{"compound": "rhombohedral Nb3ZrO6", "space_group": "R-3", "method": "r2SCAN", "magnetic moment [μB/atom]": 0.00}
{"compound": "cubic BaSeO3", "space_group": "P213", "method": "PBE", "magnetic moment [μB/atom]": 0.00}
{"compound": "tetragonal Re3ScSi8", "space_group": "P4/mmm", "method": "r2SCAN", "magnetic moment [μB/atom]": 0.00}
{"compound": "orthorhombic KH2PO4", "space_group": "Fdd2", "method": "r2SCAN", "magnetic moment [μB/atom]": 0.00}